DFT results

[HSE06] rocksalt hafnium carbide (Fm-3m), Br substituting for C, 1 in 16: substitution energy = 2.5 eV
[r²SCAN+SOC] delta-AuSn, Y substituting for Au, 1 in 16 (remark: doubtful: it includes the strain energy of another functional's geometry): substitution energy = -0.3 eV
[r2SCAN] SmCoSb2 (P4/nmm): net moment = 1.7 μB per atom
[LDA] YRhZn (P-62m) (remark: doubtful: it includes the strain energy of another functional's geometry): energy of formation = -0.7 eV per atom
[HSEsol] Co3AlSi5(110) surface (C2/c), 9.7 Å film: calculated band gap = 0.0 eV
[HSE03] MoPd4(10-11) surface (R-3m), 7.1 Å film (remark: doubtful: it includes the strain energy of another functional's geometry): surface energy = 1.8 J/m²
[SevenNet-0 (machine-learned potential)] CaY2Te3(11-20) surface (P-3m1), 4.4 Å film: surface energy = 0.4 J/m²
[EV93] brannerite (UTi2O6): largest spin moment on one atom = 1.790 μB
[LDA] Sc2Zn3Al (P63/mmc): density of states within about 0.4 eV of the Fermi level = 0.812 states/eV per atom
[r2SCAN] CaPdGa2Si (C2): calculated band gap = 0.0 eV
[PBEsol+SOC] Ce2Pd2Cd(100) surface (P4/mbm), 3.8 Å film: surface energy = 1.4 J/m²
[r2SCAN] Ba2SnTiO6 (Fm-3m), Sc substituting for Ti, 1 in 4 (remark: doubtful): substitution energy = 1.5 eV
[HSE06] TiCu2(010) surface (Cmcm), 6.8 Å film: calculated band gap = 0.0 eV
[HSE03] HfPt6Cu (P4/mmm), Mn substituting for Cu, 1 in 4 (remark: doubtful): net spin moment of the cell = 4.82 μB
[HISS] La2H5 (I41/amd), (110) surface, 3.9 Å film: density of states within about 0.2 eV of the Fermi level = 0.141 states/eV per atom
[N12-SX] Cs2SiH2F4 (C2/m): calculated smallest direct gap = 7.429 eV